When C17H19MnO2 (space group P-1) is calculated with r2SCAN+rVV10, the distance to the convex hull is 194 meV per atom, the energy of cohesion is 4.87 eV/atom and the theoretical density is 1.54 g/cm^3.
When Cu2 Pd1 Ti2 Zn2 (space group R$\bar{3}$m) is calculated with r2SCAN meta-GGA, the density of states at the Fermi level is 0.31 per eV per atom.